First-principles data

a CuInP2S6-type monolayer of AgBiP2S6, in a form with no polar shift, on the polar form's lattice by DFT-LDA (remark: not checked against measurements) -> energy relative to the polar form 27.77 meV per 10-atom cell
monolayer AgGaP2S6 in the CuInP2S6 structure, zero polar displacement, clamped to the polar-phase cell by r²SCAN (remark: not checked against measurements; it has no polar well) -> energy relative to the polar form -0.02 meV per 10-atom cell